Calculated properties

When an O atom (bonded to 1 In, 1 Ga and 1 Zn; to 2 In, 1 Ga and 1 Zn without the defect; 1.81 Å from the defect) at interstitial H (charge -1; as a hydroxyl; nearest metals Ga at 2.4 Å, In at 2.5 Å, Zn at 2.5 Å, In at 2.8 Å and In at 2.8 Å) in a-InGaZnO4 obtained at a quenching rate of 270 K ps⁻¹ is calculated with LAK on r²SCAN geometries (remark: such values missed their lab check; a learned potential made the glass; metals trap two of the electrons, and in HSE06 such forms are almost never as stable as charge +1; includes a lasting rearrangement of the glass), the quadrupole coupling C_Q of ¹⁷O is 4.01 MHz.

We ran r²SCAN+rVV10 on tetrakis(ethylmethylamido)hafnium adsorbed on a full inhibitor layer of butylphosphonic acid (bound by BuPO3H2 + OH* → PC4H10O3* + H2O; 3.4 per nm²) on a-SiO2 with an OH site density of 4.1 sites/nm² (1.45 nm² periodic slab model) (remark: not checked against measurements; one patch of a glass that a learned potential made; the slab has a lower form) and found that its molecular adsorption energy (negative if bound) is -0.96 eV.